First-principles data

## gaseous BiF4, name: bismuth tetrafluoride
binary-encounter-Bethe (BEB) theory on Hartree-Fock orbitals with an ωB97M-V threshold results
remark: not checked against measurements; its ionization threshold is unsure
k$_{ion}$ (Maxwellian electrons, k$_{BT}$ = 2 eV): 1.8e-17 m³/s
k$_{ion}$ (Maxwellian electrons, k$_{BT}$ = 3 eV): 2.6e-16 m³/s
k$_{ion}$ (Maxwellian electrons, k$_{BT}$ = 5 eV): 3e-15 m³/s
k$_{ion}$ (Maxwellian electrons, k$_{BT}$ = 10 eV): 2.6e-14 m³/s

## gaseous GeH4, name: germane
binary-encounter-Bethe (BEB) theory on Hartree-Fock orbitals with an ωB97M-V threshold results
remark: not checked against measurements
k$_{ion}$ (Maxwellian electrons, k$_{BT}$ = 2 eV): 1.2e-16 m³/s
k$_{ion}$ (Maxwellian electrons, k$_{BT}$ = 3 eV): 1.2e-15 m³/s
k$_{ion}$ (Maxwellian electrons, k$_{BT}$ = 5 eV): 8.3e-15 m³/s
k$_{ion}$ (Maxwellian electrons, k$_{BT}$ = 10 eV): 4.3e-14 m³/s

## gaseous Mo(NtBu)2Br, name: bromobis(tert-butylimido)molybdenum
binary-encounter-Bethe (BEB) theory on Hartree-Fock orbitals with an ωB97M-V threshold results
remark: not checked against measurements; Hartree-Fock's electronic state may differ from DFT's
k$_{ion}$ (Maxwellian electrons, k$_{BT}$ = 2 eV): 9.2e-16 m³/s
k$_{ion}$ (Maxwellian electrons, k$_{BT}$ = 3 eV): 6.7e-15 m³/s
k$_{ion}$ (Maxwellian electrons, k$_{BT}$ = 5 eV): 4.2e-14 m³/s
k$_{ion}$ (Maxwellian electrons, k$_{BT}$ = 10 eV): 2.2e-13 m³/s

## gaseous WO2(OH)(OtBu), name: (tert-butoxo)(hydroxo)dioxotungsten
binary-encounter-Bethe (BEB) theory on Hartree-Fock orbitals with an ωB97M-V threshold results
remark: not checked against measurements; Hartree-Fock's electronic state may differ from DFT's
k$_{ion}$ (Maxwellian electrons, k$_{BT}$ = 2 eV): 1.8e-16 m³/s
k$_{ion}$ (Maxwellian electrons, k$_{BT}$ = 3 eV): 1.9e-15 m³/s
k$_{ion}$ (Maxwellian electrons, k$_{BT}$ = 5 eV): 1.6e-14 m³/s
k$_{ion}$ (Maxwellian electrons, k$_{BT}$ = 10 eV): 1e-13 m³/s

## gaseous C3F8, name: octafluoropropane
binary-encounter-Bethe (BEB) theory on Hartree-Fock orbitals with an ωB97M-V threshold results
remark: not checked against measurements; its ionization threshold is unsure
k$_{ion}$ (Maxwellian electrons, k$_{BT}$ = 2 eV): 1.1e-17 m³/s
k$_{ion}$ (Maxwellian electrons, k$_{BT}$ = 3 eV): 2e-16 m³/s
k$_{ion}$ (Maxwellian electrons, k$_{BT}$ = 5 eV): 3e-15 m³/s
k$_{ion}$ (Maxwellian electrons, k$_{BT}$ = 10 eV): 3.2e-14 m³/s

## gaseous Zr(OH), name: hydroxozirconium
binary-encounter-Bethe (BEB) theory on Hartree-Fock orbitals with an ωB97M-V threshold results
remark: not checked against measurements; Hartree-Fock's electronic state may differ from DFT's
k$_{ion}$ (Maxwellian electrons, k$_{BT}$ = 2 eV): 2.5e-15 m³/s
k$_{ion}$ (Maxwellian electrons, k$_{BT}$ = 3 eV): 9.5e-15 m³/s
k$_{ion}$ (Maxwellian electrons, k$_{BT}$ = 5 eV): 3.2e-14 m³/s
k$_{ion}$ (Maxwellian electrons, k$_{BT}$ = 10 eV): 9.5e-14 m³/s

## gaseous SnCl2Br, name: bromodichlorotin
binary-encounter-Bethe (BEB) theory on Hartree-Fock orbitals with an ωB97M-V threshold results
remark: not checked against measurements
k$_{ion}$ (Maxwellian electrons, k$_{BT}$ = 2 eV): 3e-16 m³/s
k$_{ion}$ (Maxwellian electrons, k$_{BT}$ = 3 eV): 2.7e-15 m³/s
k$_{ion}$ (Maxwellian electrons, k$_{BT}$ = 5 eV): 1.9e-14 m³/s
k$_{ion}$ (Maxwellian electrons, k$_{BT}$ = 10 eV): 9.9e-14 m³/s

## gaseous Si(CF3)4, name: tetrakis(trifluoromethyl)silane
binary-encounter-Bethe (BEB) theory on Hartree-Fock orbitals with an ωB97M-V threshold results
remark: not checked against measurements; its ionization threshold is unsure
k$_{ion}$ (Maxwellian electrons, k$_{BT}$ = 2 eV): 4.1e-17 m³/s
k$_{ion}$ (Maxwellian electrons, k$_{BT}$ = 3 eV): 5.7e-16 m³/s
k$_{ion}$ (Maxwellian electrons, k$_{BT}$ = 5 eV): 6.6e-15 m³/s
k$_{ion}$ (Maxwellian electrons, k$_{BT}$ = 10 eV): 6e-14 m³/s

## gaseous Ti(SiH3)Cl3, name: trichloro(silyl)titanium
binary-encounter-Bethe (BEB) theory on Hartree-Fock orbitals with an ωB97M-V threshold results
remark: not checked against measurements; Hartree-Fock's electronic state may differ from DFT's
k$_{ion}$ (Maxwellian electrons, k$_{BT}$ = 2 eV): 2.5e-16 m³/s
k$_{ion}$ (Maxwellian electrons, k$_{BT}$ = 3 eV): 2.5e-15 m³/s
k$_{ion}$ (Maxwellian electrons, k$_{BT}$ = 5 eV): 1.9e-14 m³/s
k$_{ion}$ (Maxwellian electrons, k$_{BT}$ = 10 eV): 1.1e-13 m³/s

## gaseous GaBr3(thf), name: tribromo(tetrahydrofuran)gallium
binary-encounter-Bethe (BEB) theory on Hartree-Fock orbitals with an ωB97M-V threshold results
remark: not checked against measurements
k$_{ion}$ (Maxwellian electrons, k$_{BT}$ = 2 eV): 5.9e-16 m³/s
k$_{ion}$ (Maxwellian electrons, k$_{BT}$ = 3 eV): 5.1e-15 m³/s
k$_{ion}$ (Maxwellian electrons, k$_{BT}$ = 5 eV): 3.4e-14 m³/s
k$_{ion}$ (Maxwellian electrons, k$_{BT}$ = 10 eV): 1.7e-13 m³/s

## gaseous Re(OH)2, name: dihydroxorhenium
binary-encounter-Bethe (BEB) theory on Hartree-Fock orbitals with an ωB97M-V threshold results
remark: not checked against measurements; its ionization threshold is unsure; Hartree-Fock's electronic state may differ from DFT's; a ground state's spin is unsure
k$_{ion}$ (Maxwellian electrons, k$_{BT}$ = 2 eV): 3.1e-16 m³/s
k$_{ion}$ (Maxwellian electrons, k$_{BT}$ = 3 eV): 2.1e-15 m³/s
k$_{ion}$ (Maxwellian electrons, k$_{BT}$ = 5 eV): 1.2e-14 m³/s
k$_{ion}$ (Maxwellian electrons, k$_{BT}$ = 10 eV): 6e-14 m³/s

## gaseous Cu(nacnac)(NH3), name: ammine(N,N'-dimethyl-2,4-pentanediiminato)copper
binary-encounter-Bethe (BEB) theory on Hartree-Fock orbitals with an ωB97M-V threshold results
remark: not checked against measurements; Hartree-Fock's electronic state may differ from DFT's
k$_{ion}$ (Maxwellian electrons, k$_{BT}$ = 2 eV): 1.9e-15 m³/s
k$_{ion}$ (Maxwellian electrons, k$_{BT}$ = 3 eV): 9e-15 m³/s
k$_{ion}$ (Maxwellian electrons, k$_{BT}$ = 5 eV): 4.2e-14 m³/s
k$_{ion}$ (Maxwellian electrons, k$_{BT}$ = 10 eV): 1.9e-13 m³/s

## gaseous mmp, name: 1-methoxy-2-methyl-2-propoxyl radical
binary-encounter-Bethe (BEB) theory on Hartree-Fock orbitals with an ωB97M-V threshold results
remark: not checked against measurements
k$_{ion}$ (Maxwellian electrons, k$_{BT}$ = 2 eV): 2.2e-16 m³/s
k$_{ion}$ (Maxwellian electrons, k$_{BT}$ = 3 eV): 1.9e-15 m³/s
k$_{ion}$ (Maxwellian electrons, k$_{BT}$ = 5 eV): 1.4e-14 m³/s
k$_{ion}$ (Maxwellian electrons, k$_{BT}$ = 10 eV): 8.8e-14 m³/s

## gaseous MoOCl3, name: trichlorooxomolybdenum
binary-encounter-Bethe (BEB) theory on Hartree-Fock orbitals with an ωB97M-V threshold results
remark: not checked against measurements; Hartree-Fock's electronic state may differ from DFT's
k$_{ion}$ (Maxwellian electrons, k$_{BT}$ = 2 eV): 1.8e-16 m³/s
k$_{ion}$ (Maxwellian electrons, k$_{BT}$ = 3 eV): 1.8e-15 m³/s
k$_{ion}$ (Maxwellian electrons, k$_{BT}$ = 5 eV): 1.4e-14 m³/s
k$_{ion}$ (Maxwellian electrons, k$_{BT}$ = 10 eV): 8.3e-14 m³/s

## gaseous (SiH3)2O, name: disiloxane
binary-encounter-Bethe (BEB) theory on Hartree-Fock orbitals with an ωB97M-V threshold results
remark: not checked against measurements
k$_{ion}$ (Maxwellian electrons, k$_{BT}$ = 2 eV): 1.3e-16 m³/s
k$_{ion}$ (Maxwellian electrons, k$_{BT}$ = 3 eV): 1.4e-15 m³/s
k$_{ion}$ (Maxwellian electrons, k$_{BT}$ = 5 eV): 1.1e-14 m³/s
k$_{ion}$ (Maxwellian electrons, k$_{BT}$ = 10 eV): 6.1e-14 m³/s

## gaseous MgCl(NEt2), name: chloro(diethylamido)magnesium
binary-encounter-Bethe (BEB) theory on Hartree-Fock orbitals with an ωB97M-V threshold results
remark: not checked against measurements
k$_{ion}$ (Maxwellian electrons, k$_{BT}$ = 2 eV): 7e-16 m³/s
k$_{ion}$ (Maxwellian electrons, k$_{BT}$ = 3 eV): 4.6e-15 m³/s
k$_{ion}$ (Maxwellian electrons, k$_{BT}$ = 5 eV): 2.7e-14 m³/s
k$_{ion}$ (Maxwellian electrons, k$_{BT}$ = 10 eV): 1.3e-13 m³/s